{"compound": "indium gallium zinc oxide", "space_group": "No. 160", "system": "F interstitial defect, ordered model, q = -1", "method": "PBEsol (partly with r²SCAN force constants) + T-matrix", "remark": "not checked against measurements; the defect's scattering is probably a little low; a charged defect's resonance can depend on the cell's size; the real, disordered material conducts heat much less well", "minimum resonant phonon-scattering frequency, sharp or broad, from the phase shifts δ(ω) [THz]": 4.0}
{"compound": "4H-silicon carbide", "system": "H on the C site, 4H phase, k site of the C sublattice, net charge -1, with off-center relaxation of H", "method": "HSE06 (partly with r²SCAN force constants) + T-matrix", "remark": "not checked against measurements; the defect's scattering is probably a little low; a charged defect's resonance can depend on the cell's size; from a small supercell, whose images affect the defect strongly; rough, as an atom is too loosely held to be harmonic", "minimum resonant phonon-scattering frequency, sharp or broad, from the phase shifts δ(ω) [THz]": 2.6}
{"compound": "corundum-type gallium oxide", "system": "In on the Ga site, charge state q = 0", "method": "r²SCAN + T-matrix", "remark": "not checked against measurements", "minimum resonant phonon-scattering frequency, sharp or broad, from the phase shifts δ(ω) [THz]": 4.1}